DFT results

LiSnP [P63mc] by r2SCAN+rVV10 -> net magnetization 0.0 μB per atom
Li5Ca3Ag2 [P4/mbm] by r2SCAN meta-GGA -> net magnetization 0.0 μB per atom
BaNi4O8 [R-3m, no. 166] by r2SCAN+U -> net magnetization 0.0 μB per atom
Rh3ZnB [Pm-3m] by r2SCAN meta-GGA -> net magnetization 0.0 μB per atom
In2ZrSe3 [P21/m] by r2SCAN+rVV10 -> net magnetization 0.0 μB per atom
orthorhombic GeS by rev-vdW-DF2 -> net magnetization 0.0 μB per atom
In3NbTi4 [P4/mmm, no. 123] by r2SCAN meta-GGA -> net magnetization 0.0 μB per atom
Cu2Se3Te [Cc, no. 9] by r2SCAN+rVV10 -> net magnetization 0.0 μB per atom
Cu2Se3Si [P3_1, no. 144] by r2SCAN+D4 -> net magnetization 0.0 μB per atom
ilmenite-type O3SiZn [R-3, no. 148] by r2SCAN meta-GGA -> net magnetization 0.0 μB per atom
As3In5Se3 [Pmm2, no. 25] by r2SCAN+rVV10 -> net magnetization 0.0 μB per atom
As4Ba3Li4 [Immm, no. 71] by r2SCAN meta-GGA -> net magnetization 0.0 μB per atom
GaPS2Se2 [P222, no. 16] by HSEsol -> net magnetization 0.0 μB per atom
LuNaO6Ti2 [Pmn2_1, no. 31] by HSEsol -> net magnetization 0.0 μB per atom
LuNb2B4 [Immm] by r2SCAN meta-GGA -> net magnetization 0.0 μB per atom
CaN2Zr [R-3m, no. 166] by r2SCANh -> net magnetization 0.0 μB per atom
GaO4ScZn [R3m, no. 160] by r2SCAN meta-GGA -> net magnetization 0.0 μB per atom
AgAlMg2S4 [Pmn2_1, no. 31] by HSE06+D3 -> net magnetization 0.0 μB per atom
wurtzite BeO [P63mc] by HSEsol -> net magnetization 0.0 μB per atom
MoTa3 [Fm-3m, no. 225] by r2SCAN meta-GGA -> net magnetization 0.0 μB per atom
BaMg2S3 [Cmcm, no. 63] by r2SCAN+rVV10 -> net magnetization 0.0 μB per atom
Cd2K2O7Si2 [P-31m, no. 162] by PBE0 -> net magnetization 0.0 μB per atom
O9Sb2W2 [Pbcn, no. 60] by r2SCANh -> net magnetization 0.0 μB per atom
NiTeO4 [P21/c] by r2SCAN meta-GGA -> net magnetization 0.0 μB per atom
O6SnSr4 [R-3c, no. 167] by r2SCAN meta-GGA -> net magnetization 0.0 μB per atom
HfLaRh [I4/mmm, no. 139] by r2SCAN meta-GGA -> net magnetization 0.0 μB per atom
KNbWO6 [Ima2] by r2SCAN meta-GGA -> net magnetization 0.0 μB per atom
S2Sc2Se [Immm, no. 71] by r2SCAN+rVV10 -> net magnetization 0.0 μB per atom
C2Ho2Te [C2/c, no. 15] by r2SCAN meta-GGA (remark: 4f moments left out) -> net magnetization 0.0 μB per atom
MgO3Zr [R-3, no. 148] by r2SCAN meta-GGA -> net magnetization 0.0 μB per atom
Fe5O8Si [R3m, no. 160] by r2SCAN+U -> net magnetization 0.9 μB per atom
AuGe4K3 [Pmmn, no. 59] by r2SCAN meta-GGA -> net magnetization 0.0 μB per atom